DFT results

Compound	Symmetry	System	Theory	Remark	Result
AbA BcB AbA BaB AcA polytype of 5-layer WSe2	-	sites labeled bottom to top, uppercase for anions and lowercase for cations	rev-vdW-DF2 with spin-orbit coupling	not checked against measurements	CBM at 0.56 of Γ→K vs. vacuum (top surface) -4.133 eV; contribution of layer 1 from the bottom to the conduction band minimum 14 %; contribution of layer 2 from the bottom to the conduction band minimum 28 %; contribution of layer 3 from the bottom to the conduction band minimum 43 %; contribution of layer 4 from the bottom to the conduction band minimum 13 %; contribution of layer 5 from the bottom to the conduction band minimum 2 %
aqueous cleavage of the Si-N bond of Si(NH2)2-NH in the ring Si(NH2)2NH(SiH2NH) (a cluster model of silicon nitride) by water	-	3 further explicit waters, in pure water, a second alternative to the lowest path found, associative path	ωB97M-V/SMD//B3LYP-D4	this method missed its lab check; ωB97M-V's Si-N barriers are far below those from measured etch rates	ΔG‡(25 °C, largest rise from reactants or any earlier minimum) 73.7 kJ mol⁻¹
H segregant at the N-terminated Rh(111)/TiN(111) coincidence interface	-	A = 1.00 nm² per solute, coincidence lattice of 16:13 surface meshes, azimuthal rotation 13.9°, TiN strained by -0.4% and -0.4%	r²SCAN	not checked against measurements; an idealized interface, with no sites tried inside the TiN; the host has moments that may be an artifact	E_seg^FS, interstitial solute from bulk Rh to the Rh fracture surface (negative = bound) -0.87 eV
hydroxylated m-ZrO2(-111) slab carrying 4.5 bridging OH per nm²	-	reaction C3H9Si* + H2 → C3H10Si + H* at a full inhibitor layer of (dimethylamino)trimethylsilane (bound by SiMe3(NMe2) + H* → SiC3H9* + C2H7N; 3.0 per nm²), surface cell area 1.33 nm², p = 10 Pa	transition-state theory on HSE06-D3(BJ)//r²SCAN+rVV10	r2SCAN+rVV10 missed its lab check on layers' densities and losses; with estimated vibrations	log10 of the net rate per site in s⁻¹ at 150 °C, ignoring competing reactions -21.5; log10 of the net rate per site in s⁻¹ at 250 °C, ignoring competing reactions -16.8; log10 of the net rate per site in s⁻¹ at 350 °C, ignoring competing reactions -13.7; log10 of the net rate per site in s⁻¹ at 450 °C, ignoring competing reactions -11.4
bare wurtzite ZnO(10-10) surface	-	surface Zn atom (bonded to 3 O, and to N of the adsorbate; 0.1 Å above the adsorbate-free surface's top heavy atom) beside the adsorbed product of the step SiMe3(NMe2) → SiMe3* + NMe2*, at a coverage of 0.75/nm²	HSE06 ΔSCF on r²SCAN+rVV10 geometries	its lab check passed, but had no case like this; the product may have lower forms	Zn 2p3/2 CLS relative to the substrate component -0.10 eV
amorphous In-Ga-Zn oxide (In:Ga:Zn = 4:2:3)	-	-	r²SCAN	a learned potential made the glass	⟨CN⟩ of O 3.57
loss of a neutral Bi atom on electron ionization of gaseous Bi(SH) to leave SH⁺ and 2 free electrons	-	-	PBE0-D3(BJ)//ωB97X-D3(BJ)	not checked against measurements	reaction threshold energy from thermochemistry at 0 K 12.71 eV
tetragonal rutile tin dioxide	-	substitutional iridium impurity at the tin site	r²SCAN	the spin is unsure	on-site magnetic moment of Ir in the 0 charge state, integrated over the PAW sphere 0.69 μ_B
diamond cubic silicon	Fd-3m	complex of an interstitial hydrogen atom and aluminum on a lattice site, lowest formation energy configuration for each q	DD-r²SCAN	-	lowest principal value of the force dipole tensor at defect charge q = 0 (positive when it dilates the crystal) 6.4 eV; intermediate principal elastic dipole component, charge 0 (sign convention: positive = expansive) 7.5 eV; P_1 in the 0 charge state (elastic dipole principal values ordered P_1 ≥ P_2 ≥ P_3, positive for dilatation of the crystal) 8.5 eV
hexagonal lanthana	-	complex of a native oxygen interstitial and an interstitial hydrogen atom, charge +1, on the O site with 6 La at 2.73 Å, atom: O with 1 H at 0.98 Å, 6 La at 2.74 to 2.99 Å and 1 O at 3.40 Å, 1.0 Å from the defect	PBEsol ΔSCF on r²SCAN geometries	such values missed their lab check	O 1s binding energy shift with respect to the corresponding site in the pristine bulk 2.67 eV; O 1s core-level binding energy shift relative to the average over O sites in the perfect crystal 2.41 eV
solid Mo(C4H6)3 (C4H6 has SMILES C=CC=C)	-	ordered model of a disordered molecular solid, P63/m symmetry, primitive-cell Z = 2	r²SCAN+rVV10//rev-vdW-DF2	the same calculation in rev-vdW-DF2 missed its lab check on differences between like compounds; melting and decomposition are ignored	base-10 logarithm of the vapor pressure in Pa at 25 °C -2.3; base-10 logarithm of the vapor pressure in Pa at 75 °C 0.1; base-10 logarithm of the vapor pressure in Pa at 125 °C 1.8; base-10 logarithm of the vapor pressure in Pa at 175 °C 3.2; T_subl at p_sat = 1 Torr 408 K
process BH2(AsH3)(g) + e⁻ → BH(AsH3)⁺(g, rearranged) + H(g) + 2e⁻	-	-	PBE0-D3(BJ)//ωB97X-D3(BJ)	not checked against measurements; the neutral has a lower form	reaction threshold energy from thermochemistry at 0 K 10.55 eV
SiC	F-43m	in shear on (111) along [-1-12], other stresses relaxed	r²SCAN	-	strain normal to the shear plane at 33.2% shear strain 5.0 %; strain normal to the shear plane at 35% shear strain 6.1 %
oxidation of the Ge–Si bond in the SiGe cluster model Ge(OH)2F-SiH3 by HO2⁻ in water	-	multistep oxidation in 1 M etchant with 3 extra explicit solvent waters	ωB97M-V/SMD//B3LYP-D4	this method missed its lab check	electronic energy of the fourth transition state relative to the separated reactants (Si-O forms and 2 H transfers) -88.2 kJ/mol; electronic energy of the fourth intermediate relative to the separated reactants (with the bond broken and nothing in its place) -129.6 kJ/mol; electronic energy of the fifth transition state relative to the separated reactants (Si-O breaks and H transfer) -117.9 kJ/mol; electronic energy of the fifth intermediate relative to the separated reactants (with the bond broken and nothing in its place) -164.6 kJ/mol; electronic energy of the sixth transition state relative to the separated reactants (Ge-O forms, O-O breaks and H transfer) -71.4 kJ/mol; electronic energy of the product complex relative to the isolated reactants -566.6 kJ mol⁻¹
NiAl(110) (clean surface)	-	S atom (bonded to H and C, and to Ni of the surface) of intact adsorbed MeSH, at a coverage of 1.08/nm²	r²SCAN+rVV10	-	sulfur–hydrogen bond length 1.35 Å; sulfur–carbon bond length 1.82 Å; S(adsorbate)-Ni(surface) bond distance 2.24 Å; vertical offset Δz from the highest non-H atom of the pre-adsorption surface 2.3 Å
SiOₓ glass (x = 1.5, simulated as Si44O66)	-	reaction Si-Si + NH3 → Si-NH2 + H-Si of one molecule with one Si-Si bond, at one 2.34 Å bond picked as typical, with the attacked Si bonded to 2 O and 2 Si, and the leaving Si to 4 Si at angles of 96°, 97° and 104° to the bond, in the product	r²SCAN+rVV10	the glass is a bond-switching model	r(Si_attacked···Si_leaving) 3.64 Å; Si–N distance (attacked atom to the molecule's N) 1.75 Å; distance between the N of the molecule and the transferred H 4.22 Å; interatomic distance between the departing Si and the migrating H 1.50 Å
amorphous InGaZnO4 (a-InGaZnO4)	-	O atom (bonded to 2 In and 2 Zn; 2.39 Å from the defect) at an O vacancy holding one H (charge +1; as H on metal; the missing O was bonded to 2 In and 1 Zn; nearest metals In at 2.1 Å, In at 2.1 Å, Zn at 2.3 Å, Ga at 2.9 Å and Zn at 3.1 Å)	r²SCAN	not checked against measurements; a learned potential made the glass; the structure isn't a minimum in HSE06; without the cell's charged background, about 0.2 eV higher per unit of positive charge; with the core hole its sign may differ	ΔE_B(O 1s, initial state) with respect to the pristine-film O average 0.37 eV; O 1s binding energy shift without final-state effects, relative to the same atom in the absence of the defect 0.67 eV
isolated neutral P–P diatomic system	-	most stable electronic state found, E = 0 for the dissociated atoms	scalar-relativistic CCSD(T)	not checked against measurements	interatomic potential at 0.125 Å 11340.2 eV; interatomic potential at 0.15 Å 8306.2 eV; interatomic potential at 0.2 Å 4822.5 eV; interatomic potential at 0.25 Å 3031.0 eV; interatomic potential at 0.3 Å 2043.2 eV; interatomic potential at 0.35 Å 1466.8 eV
P42/nmc tetragonal ZrO2 containing 6.25% silicon on the metal sites	-	in-plane cell vectors of the polar phase's (001) plane scaled by +1% biaxial strain, own orientation of lowest energy, one special quasi-random Zr30Si2O64 cell	r²SCAN+rVV10	not checked against measurements; the tetragonal cell is distorted, and is tetragonal only on average	shortest edge length of the pseudo-cubic unit cell 5.031 Å; second-longest pseudocubic lattice parameter 5.099 Å; largest of the three pseudocubic cell lengths 5.359 Å
GeO2 on (111)-oriented Ge	-	mean line of the regular Ge atoms inside the amorphous GeO2 in a stack	HSE06 ΔSCF	one small model of the interface; includes this model's interface dipole	difference of the Ge 2p binding energy from that of gaseous GeH4 (the solid's counted from the valence band maximum of Ge, and the gas's from the vacuum level) -5.26 eV
gas-phase dissociative electron attachment e⁻ + PtCp(OH) → PtCp⁻ + OH	-	-	B2GP-PLYP-D3(BJ)//ωB97X-D3(BJ)	not checked against measurements	reaction threshold energy from thermochemistry at 0 K 2.28 eV
bare a-Al2O3 slab	-	ligand transfer O* + CCl4 → O-CCl3* + Cl*, which hands Cl to a top Al atom (originally bonded to 3 O), lateral cell area of 1.11 nm²	transition-state theory on rev-vdW-DF2//r²SCAN+rVV10	not checked against measurements; one patch of a glass that a learned potential made	log10 of the reaction rate per free site (s⁻¹) from the gas at 1 Torr and 150 °C 2.3; log10 of the reaction rate per free site (s⁻¹) from the gas at 1 Torr and 250 °C 2.2; log10 of the reaction rate per free site (s⁻¹) from the gas at 1 Torr and 350 °C 2.2; log10 of the first-order rate constant in s⁻¹ for reaction of the adsorbed reactant at 150 °C 7.3; log10 of the first-order rate constant in s⁻¹ for reaction of the adsorbed reactant at 250 °C 8.3; log10 of the first-order rate constant in s⁻¹ for reaction of the adsorbed reactant at 350 °C 9.0
the reaction BBB* → B2* + B* on Ir(111)	-	-	harmonic transition-state theory on optB88-vdW//rev-vdW-DF2	the same calculation in rev-vdW-DF2 missed its lab check on barriers	log10 of the rate constant of the forward reaction in s⁻¹ at 200 °C 6.1; log10 of the rate constant of the forward reaction in s⁻¹ at 300 °C 7.3; log10 of the rate constant of the forward reaction in s⁻¹ at 400 °C 8.2; lg(k_rev/s⁻¹) at 300 °C, site-normalised, unit coverages 6.1
first intermediate of Ti–O bond scission in Ti(OH)2F-OTi(OH)3 (TiO2 cluster model) by H3PO4 in water	-	3 further explicit waters, etchant at 1 mol/L, a path on which the metal first binds the new group; at this point: with the bond whole and a new group other than water on the metal	ωB97M-V/SMD//B3LYP-D4	-	Wiberg bond order between the central Ti and the leaving O 0.85; IAO-derived charge of the titanium center 1.56 e; IAO-derived partial atomic charge on the O being displaced -0.71 e
initially bare Ni(100), after adsorbing 12.5 H per nm²	-	0.96 nm² cell	r²SCAN+rVV10	from a provisional projection	mean ICOHP of the intact Ni–Ni back bonds before modification, for surface Ni bonded to 3 H of the added atoms -1.15 eV; mean ICOHP of the intact Ni–Ni back bonds after modification, for surface Ni bonded to 3 added H -0.88 eV
free-standing GeO2(101) thin film (rutile, P42/mnm, 6 cation layers)	-	uncapped, biaxial strain: +2%	r²SCAN+rVV10	not checked against measurements	surface formation energy (mean of both faces, relative to the equally strained crystal) 1.88 J/m²; energy relative to the bulk rutile (P42/mnm) phase without strain 499.4 meV per cation; energy of the equally strained crystal that it was cut from relative to the bulk rutile (P42/mnm) phase without strain 29.3 meV per cation; absolute vacuum-level difference between the two surfaces 0.00 eV
B-niobium(V) oxide	C2/c	substitutional carbon impurity at the niobium site, μ_i = μ_i(pure element) for every species	rev-vdW-DF2 with HSE06 band edges	not checked against measurements	midgap formation energy 7.36 eV; equilibrium charge state for a mid-gap Fermi level -1 e
bare Mo(110)	-	bis(cyclopentadienyl)dihydridomolybdenum adsorbed on a full inhibitor layer of bis(dimethylamino)dimethylsilane (bound by SiMe2(NMe2)2 → SiC6H17N2* + ½ H2; 2.0 per nm²), less one molecule per cell,, 1.54 nm² cell, gas at 10 Pa	transition-state theory on r²SCAN+rVV10	not checked against measurements; with estimated vibrations	log₁₀ of the equilibrium fractional surface coverage of the undissociated molecule at 250 °C, reactions excluded 0.0
bare Ru(0001) versus amorphous SiO2 with 4.1 OH per nm²	-	initial uptake of tris(dimethylamino)silane after the inhibitor aniline (100 Pa; a layer with a one-molecule gap in each cell wherever it stays), precursor at 10 Pa	transition-state theory on rev-vdW-DF2//r²SCAN+rVV10 (no better than guessing on published processes)	this method missed its lab check on sticking probabilities; first steps on ideal surfaces, not a film's selectivity; one patch of a glass that a learned potential made; the slab has a lower form; this approach missed its lab check on selectivity; uptake on Ru(0001) may be too high	log10 of the ratio of the uptake rate on Ru(0001) to that on SiO2 at 150 °C 2.9; log10 of the ratio of the uptake rate on Ru(0001) to that on SiO2 at 250 °C 3.8; log10 of the ratio of the uptake rate on Ru(0001) to that on SiO2 at 350 °C 4.4
the gas-phase dissociative electron attachment e⁻ + Sn(hmds)2 → Sn(hmds)⁻ + hmds	-	hmds: bis(trimethylsilyl)amido	r²SCAN-D4//ωB97X-D3(BJ)	not checked against measurements	reaction threshold energy from thermochemistry at 0 K 1.91 eV
gaseous FeI(CO)	-	name: carbonyliodoiron	binary-encounter-Bethe (BEB) theory on Hartree-Fock orbitals with an ωB97M-V threshold	not checked against measurements; Hartree-Fock's electronic state may differ from DFT's	σ_max (total electron-impact ionization) 10.6 Å²; electron energy at the peak of the ionisation cross section 68 eV
amorphous SiO2 surface bearing 4.1 OH groups per nm²	-	reaction C3H9Si* + H2O → C3H10OSi + H* at a full inhibitor layer of (dimethylamino)trimethylsilane (bound by SiMe3(NMe2) + H* → SiC3H9* + C2H7N; 2.8 per nm²), surface cell area 1.45 nm², p = 10 Pa	transition-state theory on ωB97M-V//r²SCAN+rVV10	r2SCAN+rVV10 missed its lab check on layers' densities and losses; one patch of a glass that a learned potential made; the slab has a lower form	Arrhenius activation energy for reaction from the adsorbed state (250 °C) 1.72 eV; base-10 logarithm of the unimolecular rate constant from the adsorbed state in s⁻¹ at 250 °C -5.1; log10 of the reverse rate constant in s⁻¹ at 250 °C -1.5; log10 of the reactive uptake coefficient at 250 °C -16.3